DFT results

With r2SCAN on HSE06 geometries, we obtain for a Zn–Sn defect pair (Zn_In–Sn_In) in c-In₂O₃ (charge +1, spin 1/2, on the In site with 6 O at a mean 2.19 Å and the In site with 6 O at a mean 2.19 Å, about C1 symmetry, nucleus: In with 6 O at 2.12 to 2.26 Å, 2.26 Å from the atom with the most spin) (remark: a lower, rearranged state exists) an indium-115 quadrupole coupling constant eQV_zz/h of 151 MHz and a ∫(ρ↑ − ρ↓) dV over the atom's Voronoi cell of -0.006 electrons.
With DD-PBE0 on HSE06 geometries, we obtain for an interstitial N atom (Nᵢ) in monoclinic indium gallium zinc oxide (InGaZnO₄) (P2/m, #10) (Ga and Zn ordered in rows, charge 0, spin 1/2, about Cs symmetry, nucleus: In with 6 O at 2.11 to 2.26 Å, 2.93 Å from the atom with the most spin, mean of 2 alike) an indium-115 quadrupole coupling constant eQV_zz/h of 192 MHz and a ∫(ρ↑ − ρ↓) dV over the atom's Voronoi cell of 0.009 electrons.